{"compound": "clean (110) face of InAs", "system": "neutral Si atom on As's site, 1.57 nm² surface cell", "method": "rev-vdW-DF2//r2SCAN+rVV10", "remark": "r2SCAN+rVV10 missed its lab check", "segregation energy from the sixth atomic layer to the top atomic layer (negative if favourable) [eV]": 0.23, "segregation energy from the sixth atomic layer to the second atomic layer (negative if favourable) [eV]": 0.01, "segregation energy from the sixth atomic layer to the third atomic layer (negative if favourable) [eV]": 0.03, "segregation energy from the sixth atomic layer to the fourth atomic layer (negative if favourable) [eV]": -0.01}
{"compound": "clean (110) face of GaAs", "system": "neutral Si atom on As's site, 1.35 nm² surface cell", "method": "HSE06-D3(BJ)//r2SCAN+rVV10", "remark": "r2SCAN+rVV10 missed its lab check; its electronic state is in doubt", "segregation energy from the sixth atomic layer to the top atomic layer (negative if favourable) [eV]": -0.24, "segregation energy from the sixth atomic layer to the second atomic layer (negative if favourable) [eV]": -0.08, "segregation energy from the sixth atomic layer to the third atomic layer (negative if favourable) [eV]": -0.02, "segregation energy from the sixth atomic layer to the fourth atomic layer (negative if favourable) [eV]": -0.04}
{"compound": "clean (110) face of AlAs", "system": "neutral B atom on Al's site, 1.36 nm² surface cell", "method": "rev-vdW-DF2//r2SCAN+rVV10", "remark": "r2SCAN+rVV10 missed its lab check", "segregation energy from the sixth atomic layer to the top atomic layer (negative if favourable) [eV]": -0.25, "segregation energy from the sixth atomic layer to the second atomic layer (negative if favourable) [eV]": -0.05, "segregation energy from the sixth atomic layer to the third atomic layer (negative if favourable) [eV]": -0.06, "segregation energy from the sixth atomic layer to the fourth atomic layer (negative if favourable) [eV]": -0.03}
{"compound": "chlorine-passivated germanium (110) surface", "system": "neutral Sn atom on Ge's site, 1.36 nm² surface cell", "method": "HSE06-D3(BJ)//r2SCAN+rVV10", "remark": "r2SCAN+rVV10 missed its lab check; includes the strain of a crowded layer", "segregation energy from the sixth atomic layer to the top atomic layer (negative if favourable) [eV]": -0.04, "segregation energy from the sixth atomic layer to the second atomic layer (negative if favourable) [eV]": -0.02, "segregation energy from the sixth atomic layer to the third atomic layer (negative if favourable) [eV]": -0.03, "segregation energy from the sixth atomic layer to the fourth atomic layer (negative if favourable) [eV]": -0.03}
{"compound": "clean (110) face of AlAs", "system": "neutral Te atom on As's site, 1.36 nm² surface cell", "method": "rev-vdW-DF2//r2SCAN+rVV10", "remark": "r2SCAN+rVV10 missed its lab check", "segregation energy from the sixth atomic layer to the top atomic layer (negative if favourable) [eV]": -0.92, "segregation energy from the sixth atomic layer to the second atomic layer (negative if favourable) [eV]": -0.34, "segregation energy from the sixth atomic layer to the third atomic layer (negative if favourable) [eV]": -0.38, "segregation energy from the sixth atomic layer to the fourth atomic layer (negative if favourable) [eV]": -0.21}
{"compound": "clean (110) face of InAs", "system": "neutral Mg atom on In's site, 1.57 nm² surface cell", "method": "RPBE//r2SCAN+rVV10", "remark": "r2SCAN+rVV10 missed its lab check", "segregation energy from the sixth atomic layer to the top atomic layer (negative if favourable) [eV]": 0.31, "segregation energy from the sixth atomic layer to the second atomic layer (negative if favourable) [eV]": 0.07, "segregation energy from the sixth atomic layer to the third atomic layer (negative if favourable) [eV]": 0.04, "segregation energy from the sixth atomic layer to the fourth atomic layer (negative if favourable) [eV]": 0.00}